Computed values

Ni3GeSi in Cmcm, No. 63 by PBE → mean density of states in a window of roughly ±0.2 eV centred on E_F 0.405 states/eV per atom
PbZnSSe in P3m1 by WC → volume per atom 28.1 A^3/atom
RbKHg2F6 in P4/mmm, No. 123 by LDA → computed minimum vertical band gap 2.191 eV
HfSiC2 in P3m1, No. 156 by PET-MAD-S 1.6 (machine-learned potential) → C44 50.03 GPa, Poisson's ratio (Voigt–Reuss–Hill average) 0.290
NbSe2 in P63/mmc, No. 194 by optB88-vdW → mean density of states in a window of roughly ±0.2 eV centred on E_F 0.886 states/eV per atom
alpha-WO3 in P4/nmm, No. 129, uniaxial strain ∥ [110]: +2% by PET-MAD-S 1.6 (machine-learned potential) → strain energy per atom 7.550 meV atom⁻¹, σ (uniaxial, tension positive) 8.510 GPa
Sr2HgB2O6 in R-3m, No. 166 by MACE-MPA-0 (machine-learned potential) → min. optical phonon freq. at Γ (imag. as negative) 52.60 1/cm
Cd3MgZnSeTe4 in C222, No. 21 by PET-OMat-S (machine-learned potential) → min. optical phonon freq. at Γ (imag. as negative) 31.13 1/cm
bcc Fe in Im-3m by PW91 → mean density of states in a window of roughly ±0.2 eV centred on E_F 0.965 states/eV per atom, mean Fermi velocity ⟨v_F⟩ 3.990 10⁵ m/s, spin polarisation in the vicinity of the Fermi level 46.71 %, maximum atom-resolved spin moment 2.221 μ_B; vs measured: ordered moment 2.2 μB (bcc, for Fe, 0 K, neutron diffraction)
BaPbSn2O6 in P4/mmm, No. 123, -0.8% biaxial strain parallel to (001) by r2SCAN → computed electronic band gap 1.44 eV
V2CO in R-3m, No. 166 by PET-OMat-S (machine-learned potential) (remark: without LO-TO splitting) → ω_max(Γ) 576 1/cm
PbCd4S4Se in I-4m2, No. 119 by PET-OMAD-S (machine-learned potential) → volume per atom 27.2 A^3/atom